Calculated properties

crystal & space group & method & result \\
\hline
Bi2 Cd1 Cs2 Sr1 & No. 115 & DFT (PBEsol) & elastic constant C33 24.32 GPa; elastic constant C44 5.44 GPa; Poisson's ratio (Hill average) 0.285; longitudinal speed of sound in a polycrystal 2.197 km/s; transverse speed of sound in a polycrystal 1.204 km/s; elastic Debye temperature 115.2 K \\
Al1 In2 La1 Zn1 & No. 107 & DFT (PBEsol) & elastic constant C33 118.9 GPa; elastic constant C44 41.67 GPa; Drude plasma energy (mean over directions) 3.385 eV; Drude plasma energy (in the basal plane) 3.709 eV; Drude plasma energy (along c) 2.622 eV; resistivity times mean free path, ρλ (mean over directions) 29.05 10⁻¹⁶ Ω m² \\
Hf1 S2 Se4 Sn2 & No. 156 & rVV10 & elastic constant C33 35.49 GPa; elastic constant C44 8.66 GPa; Poisson's ratio (Hill average) 0.266 \\
Cu1 F1 Se1 Sr1 & No. 129 & DFT (PBEsol) & elastic constant C33 85.16 GPa; elastic constant C44 30.38 GPa; Poisson's ratio (Hill average) 0.306; longitudinal speed of sound in a polycrystal 4.290 km/s; transverse speed of sound in a polycrystal 2.267 km/s; elastic Debye temperature 289.8 K \\
Cu6 Nb1 Ti1 & No. 123 & HSE06 hybrid DFT & elastic constant C33 176.8 GPa; elastic constant C44 85.12 GPa; Poisson's ratio (Hill average) 0.364; longitudinal speed of sound in a polycrystal 5.065 km/s; transverse speed of sound in a polycrystal 2.340 km/s; elastic Debye temperature 332.8 K \\
Mo1 Se3 Te1 Zr1 & No. 156 & rVV10 & elastic constant C33 50.97 GPa; elastic constant C44 16.95 GPa; Poisson's ratio (Hill average) 0.225 \\
Ba1 Pt1 Si2 Sn1 & No. 107 & DFT (PBEsol) & elastic constant C33 145.4 GPa; elastic constant C44 50.10 GPa; highest zone-centre vibration of the computed cell 292.4 cm⁻¹; energy of mixing from BaPtSn3 and BaPtSi3 in the I4mm structure 44.89 meV/atom; Poisson's ratio (Hill average) 0.282; longitudinal speed of sound in a polycrystal 4.409 km/s \\
barium hexafluorohafnate (BaHfF$_6$) & No. 166 & DFT (PBEsol) & elastic constant C33 98.21 GPa; elastic constant C44 14.99 GPa; Poisson's ratio (Hill average) 0.323; longitudinal speed of sound in a polycrystal 3.748 km/s; transverse speed of sound in a polycrystal 1.916 km/s; elastic Debye temperature 257.7 K \\
LaCo2SnSi & I4mm & DFT (PBEsol) & elastic constant C33 134.2 GPa; elastic constant C44 80.01 GPa; Poisson's ratio (Hill average) 0.280; longitudinal speed of sound in a polycrystal 5.041 km/s; transverse speed of sound in a polycrystal 2.786 km/s; elastic Debye temperature 354.9 K \\
Y2ScGa6 & P6/mmm & HSE06 hybrid DFT & elastic constant C33 117.9 GPa; elastic constant C44 55.32 GPa; Poisson's ratio (Hill average) 0.195; longitudinal speed of sound in a polycrystal 5.282 km/s; transverse speed of sound in a polycrystal 3.251 km/s; elastic Debye temperature 391.8 K \\
La2 Ru1 Sr1 Y1 & No. 123 & DFT (PBEsol) & elastic constant C33 75.33 GPa; elastic constant C44 16.31 GPa; Drude plasma energy (mean over directions) 3.047 eV; Drude plasma energy (in the basal plane) 3.202 eV; Drude plasma energy (along c) 2.711 eV; resistivity times mean free path, ρλ (mean over directions) 19.12 10⁻¹⁶ Ω m² \\
MgV4InN2 & P-6m2 & DFT (PBEsol) & elastic constant C33 262.4 GPa; elastic constant C44 89.65 GPa; Poisson's ratio (Hill average) 0.226; longitudinal speed of sound in a polycrystal 6.745 km/s; transverse speed of sound in a polycrystal 4.014 km/s; elastic Debye temperature 567.0 K \\
Cu2 Hg2 Mg1 Sr1 & No. 164 & DFT-LDA & elastic constant C33 84.15 GPa; elastic constant C44 23.70 GPa; Poisson's ratio (Hill average) 0.328; longitudinal speed of sound in a polycrystal 3.648 km/s; transverse speed of sound in a polycrystal 1.845 km/s; elastic Debye temperature 226.5 K \\
Mo3 Ni1 Ta2 & No. 166 & DFT (PBEsol) & elastic constant C33 404.7 GPa; elastic constant C44 62.38 GPa; Drude plasma energy (mean over directions) 3.884 eV; Drude plasma energy (in the basal plane) 4.044 eV; Drude plasma energy (along c) 3.543 eV; resistivity times mean free path, ρλ (mean over directions) 9.444 10⁻¹⁶ Ω m² \\
BaLaScHfO6 & R3 & DFT (PBEsol) & elastic constant C33 166.8 GPa; elastic constant C44 43.49 GPa; highest zone-centre vibration of the computed cell 625.6 cm⁻¹; Poisson's ratio (Hill average) 0.332; longitudinal speed of sound in a polycrystal 5.307 km/s; transverse speed of sound in a polycrystal 2.662 km/s \\
C6 Mo1 Si4 V1 & No. 156 & HSE06 hybrid DFT & elastic constant C33 482.0 GPa; elastic constant C44 101.3 GPa; Poisson's ratio (Hill average) 0.247; longitudinal speed of sound in a polycrystal 9.930 km/s; transverse speed of sound in a polycrystal 5.753 km/s; elastic Debye temperature 858.9 K \\